Simulation summary

r²SCAN on HSE06 geometries run on 4H-CSi, V_C-Sc_Si, 4H polytype, charge -2, spin 1/2, on the hexagonal site of C and the quasi-cubic site of Si, about Cs symmetry, nucleus: Si with 4 C at 1.85 to 1.89 Å, 5.25 Å from the atom with the most spin, mean of 2 alike (remark: the isotropic part lacks core polarization) finished: Fermi-contact hyperfine coupling a for silicon-29 = -10.2 MHz, anisotropic HF interaction constant b for ²⁹Si (defined by A∥ = a + 2b) = -1.09 MHz
HSE06 run on Si, F_i-Te_Si, charge 0, spin 1/2, about C3v symmetry, nucleus: Si with 3 Si at 2.34 Å and 1 Te at 2.61 Å, with the most spin, mean of 3 alike (remark: the cell is far too small for this state; sensitive to the k-mesh; the isotropic part lacks core polarization) finished: Fermi-contact hyperfine coupling a for silicon-29 = -7.64 MHz, anisotropic HF interaction constant b for ²⁹Si (defined by A∥ = a + 2b) = -6.19 MHz
r²SCAN on HSE06 geometries run on beta-N4Si3 [P6_3/m], Ti_Si-Mg_Si, charge -1, spin 1/2, about C1 symmetry, nucleus: Si with 4 N at 1.72 to 1.74 Å, 1.74 Å from the atom with the most spin, the lower in isotropic coupling's size of 2 such (remark: the isotropic part lacks core polarization) finished: Fermi-contact hyperfine coupling a for silicon-29 = 27.3 MHz, anisotropic HF interaction constant b for ²⁹Si (defined by A∥ = a + 2b) = 0.41 MHz
DD-PBE0 on HSE06 geometries run on α-quartz O2Si [P3_221], Cd_Si defect, charge -1, spin 1/2, about C1 symmetry, nucleus: Si with 4 O at 1.60 to 1.62 Å, 3.51 Å from the atom with the most spin (remark: the isotropic part lacks core polarization) finished: Fermi-contact hyperfine coupling a for silicon-29 = 1.75 MHz, anisotropic HF interaction constant b for ²⁹Si (defined by A∥ = a + 2b) = -0.39 MHz